Simulation summary

1. amorphous In-Ga mixed oxide with a molar In-to-Ga ratio of 1:5, O atom (bonded to 1 In and 2 Ga; 2.99 Å from the defect) at an O vacancy holding one H (charge +1; as H on metal; the missing O was bonded to 1 In and 2 Ga; nearest metals Ga at 1.8 Å, In at 2.3 Å, Ga at 3.0 Å, Ga at 3.6 Å and Ga at 3.7 Å): HSE06 on r2SCAN geometries (remark: such values missed their lab check; a learned potential made the glass; includes a lasting rearrangement of the glass) C_Q (e²qQ/h) of ¹⁷O 5.26 MHz
2. non-crystalline In₂O₃, O atom (bonded to 4 In; 2.53 Å from the defect) at interstitial H (charge -1; as a hydroxyl; nearest metals In at 2.5 Å, In at 2.6 Å, In at 2.7 Å, In at 2.8 Å and In at 2.9 Å): DFT-r2SCAN (remark: such values missed their lab check; a learned potential made the glass; it may ionize in a larger cell; metals trap two of the electrons, and in HSE06 such forms are almost never as stable as charge +1; includes a lasting rearrangement of the glass; the sign means little, as η is near 1) C_Q (e²qQ/h) of ¹⁷O 2.42 MHz, EFG asymmetry parameter η 0.95
3. amorphous Ga-Zn mixed oxide with a molar Ga-to-Zn ratio of 5:1, O atom (bonded to 3 Ga; 1.42 Å from the defect) at an O vacancy (charge +2; the missing O was bonded to 3 Ga; nearest metals Ga at 1.6 Å, Ga at 2.2 Å, Ga at 2.6 Å, Ga at 3.3 Å and Ga at 3.4 Å): DFT-r2SCAN (remark: such values missed their lab check; a learned potential made the glass; includes a lasting rearrangement of the glass) C_Q (e²qQ/h) of ¹⁷O 5.71 MHz, EFG asymmetry parameter η 0.89
4. amorphous In-Zn mixed oxide with a molar In-to-Zn ratio of 1:3, O atom (bonded to 2 In and 2 Zn; to 1 In and 3 Zn without the defect; 3.61 Å from the defect) at interstitial H (charge +1; as a hydroxyl; nearest metals Zn at 2.4 Å, Zn at 2.4 Å, Zn at 2.5 Å, Zn at 2.5 Å and In at 3.0 Å): HSE06 on r2SCAN geometries (remark: such values missed their lab check; a learned potential made the glass; includes a lasting rearrangement of the glass) C_Q (e²qQ/h) of ¹⁷O 4.98 MHz
5. amorphous In-Zn mixed oxide with a molar In-to-Zn ratio of 1:2, O atom (bonded to 2 In and 1 Zn; to 3 In and 1 Zn without the defect; 3.19 Å from the defect) at an O vacancy holding one H (charge -1; as H on metal; the missing O was bonded to 4 Zn; nearest metals Zn at 1.6 Å, Zn at 1.6 Å, Zn at 1.8 Å, Zn at 2.1 Å and Zn at 3.3 Å): DFT-r2SCAN (remark: such values missed their lab check; a learned potential made the glass; it may ionize in a larger cell; metals trap two of the electrons, and in HSE06 such forms are almost never as stable as charge +1) C_Q (e²qQ/h) of ¹⁷O 2.78 MHz, EFG asymmetry parameter η 0.78
6. In-Ga-Zn oxide (amorphous, 2:1:2 metal atomic ratio), O atom (bonded to 1 In, 1 Ga and 2 Zn; 3.78 Å from the defect) at an O vacancy with one H 2.2 Å away (charge -1; as H on metal; the missing O was bonded to 2 In and 1 Zn; the metals nearest to the vacant site are Zn at 1.7 Å, In at 2.0 Å, In at 2.4 Å, Zn at 2.9 Å and Ga at 3.5 Å): HSE06 on r2SCAN geometries (remark: such values missed their lab check; a learned potential made the glass; metals trap two of the electrons, and in HSE06 such forms are almost never as stable as charge +1) C_Q (e²qQ/h) of ¹⁷O -3.22 MHz
7. amorphous In-Zn mixed oxide with a molar In-to-Zn ratio of 2:1, O atom (bonded to 3 In and 1 Zn; 2.31 Å from the defect) at an O vacancy holding two H (charge 0; as two H on metals; the missing O was bonded to 4 In; nearest metals In at 1.9 Å, In at 2.1 Å, In at 2.4 Å, In at 2.6 Å and In at 3.4 Å): DFT-r2SCAN (remark: such values missed their lab check; a learned potential made the glass) C_Q (e²qQ/h) of ¹⁷O 3.16 MHz, EFG asymmetry parameter η 0.65
8. melt-quenched amorphous InGaZnO₄ (quench rate 270 K/ps), O atom (bonded to 3 In and 1 Zn; 3.20 Å from the defect) at an O vacancy with one H 3.0 Å away (charge -1; as H on metal; the missing O was bonded to 1 In, 1 Ga and 1 Zn; the metals nearest to the vacant site are Zn at 1.6 Å, In at 2.0 Å, Ga at 2.5 Å, Zn at 3.1 Å and Zn at 3.5 Å): HSE06 on r2SCAN geometries (remark: such values missed their lab check; a learned potential made the glass; it may ionize in a larger cell; metals trap two of the electrons, and in HSE06 such forms are almost never as stable as charge +1; includes a lasting rearrangement of the glass) C_Q (e²qQ/h) of ¹⁷O -1.56 MHz